Within r2SCAN, Ag replacing Ni (AgNi) (next to 4 Fe, 4 Ni and 4 Zn) in FeNi4Zn3 (space group P4/mmm) (25% Ag doping) is found to have a unit-cell parameter a of 2.687 Å, a unit-cell edge length c of 13.81 Å, an average distance from the dopant site to its 12 nearest neighbors of 2.776 Å and a relative change in volume per atom of 7.899 %.
Within HSE06, the Mn3Sn (10-10) surface (space group P6_3/mmc) (4.6 Å thin film) is found to have a calculated bandgap of 0.00 eV.
The (110) surface of TiAuAl (space group I4mm) (8.3 Å film) was studied in AM05, where its density of states within about 0.2 eV of the Fermi energy equals 0.949 states/eV per atom.
the Ca2Ni (0 0 1) surface (space group Cmcm) (6.0 Å thin film) was studied in r2SCAN, where its specific surface energy equals 0.61 J/m².
ordered In0.5Ga1.5S3 (space group P1) was studied in TASK, where its hole conductivity effective mass (directional harmonic mean) equals 1.137 m_0.
Within r2SCAN, 3R-La2Ni7 is found to have a formation energy of -0.26 eV per atom. Experimentally, La2Ni7 (P63/mmc) has a formation enthalpy of -216 kJ/mol.
Within HSE06, a slab cut parallel to the (110) plane of AgPd2Sb (thickness t ≈ 9 Å (ordered-cell indices), Au substitution at the outermost Ag sites) is found to have an electron work function of 4.87 eV.
MgY2GeO6 (space group R-3) was studied in PBEsol, where its elastic tensor component C33 equals 240.6 GPa, its elastic tensor component C44 equals 51.74 GPa, its ν (Hill average) equals 0.301, its longitudinal acoustic velocity (polycrystalline average) equals 6.272 km s⁻¹, its v_t (polycrystal) equals 3.347 km s⁻¹ and its Debye temperature Θ_D from the average sound velocity equals 501.6 K.